| formula | space group | case | method | ionization energy [eV] |
|---|---|---|---|---|
| Ca4ZrN4 | P-1 | (01-1) slab | r²SCAN | 2.48 |
| dolomite-type SrSn(BO3)2 | R-3 | (10-14) slab | r²SCAN | 6.36 |